We ran DFT-r2SCAN on La6NSe3S2 [C2/m] and found that its D(E) averaged from about 0.4 eV below to about 0.4 eV above EF is 0.424 states/eV per atom.
When Nb2Co3Ge [P6_3/mmc] is calculated with DFT-r2SCAN, the D(E) averaged from about 0.4 eV below to about 0.4 eV above EF is 1.095 states/eV per atom.
We ran DFT-r2SCAN on ScPt2Zn [P63/mmc] and found that its D(E) averaged from about 0.4 eV below to about 0.4 eV above EF is 0.387 states/eV per atom.
We ran DFT-HSE06 on SrAg4Zn [P3m1] and found that its D(E) averaged from about 0.4 eV below to about 0.4 eV above EF is 0.349 states/eV per atom.
When TiNb2Ru4Al [R-3m] is calculated with MS0, the D(E) averaged from about 0.4 eV below to about 0.4 eV above EF is 0.483 states/eV per atom.
When the Ta(W) defect (next to 6 Ti and 8 W) in Ti2W5 [R-3m] (20% Ta) is calculated with r2SCAN+SOC, the D(E) averaged from about 0.4 eV below to about 0.4 eV above EF is 0.940 states/eV per atom.
We ran DFT-HSE06 on the neutral V(Pd) defect in Pt2PdAl [P4/mbm] (32-atom cell) and found that its D(E) averaged from about 0.4 eV below to about 0.4 eV above EF is 0.423 states/eV per atom.
When Au7Al5 [C2/m] is calculated with DFT-r2SCAN, the D(E) averaged from about 0.4 eV below to about 0.4 eV above EF is 0.261 states/eV per atom.
When N substituting for Se (3-fold site) in LaRh6Se8 [R-3] (1 in 16) is calculated with DFT-r2SCAN, the D(E) averaged from about 0.4 eV below to about 0.4 eV above EF is 0.433 states/eV per atom.
We ran r2SCAN+D3(BJ) on the Zn(Ag) defect (next to 5 Ag and 7 Pt) in Pt7Ag5 [P2/m] (1 in 10) and found that its D(E) averaged from about 0.4 eV below to about 0.4 eV above EF is 0.745 states/eV per atom.
When the neutral V(Ta) defect (15-fold site) in Ta4IrC2 [P2_1/m] (28-atom cell) is calculated with DFT-PBEsol, the D(E) averaged from about 0.4 eV below to about 0.4 eV above EF is 0.469 states/eV per atom.
We ran r2SCAN+SOC on Pt5Pd [P4/mmm] and found that its D(E) averaged from about 0.4 eV below to about 0.4 eV above EF is 1.406 states/eV per atom.
When the neutral V(Zr) defect (3-fold site) in Hf2Zr3N4 [P-3m1] (36-atom cell) is calculated with DFT-HSE06, the D(E) averaged from about 0.4 eV below to about 0.4 eV above EF is 0.334 states/eV per atom.
We ran OFR2 on Pd17PtTe12 [Amm2] and found that its D(E) averaged from about 0.4 eV below to about 0.4 eV above EF is 0.560 states/eV per atom.
We ran rVV10 on the In(W) defect in NbWTe4 [P-3m1] (1 in 6) and found that its D(E) averaged from about 0.4 eV below to about 0.4 eV above EF is 0.700 states/eV per atom.
We ran N12 on the neutral V(Zr) defect in L12 ZrAl3 [Pm-3m] (32-atom cell) and found that its D(E) averaged from about 0.4 eV below to about 0.4 eV above EF is 0.339 states/eV per atom.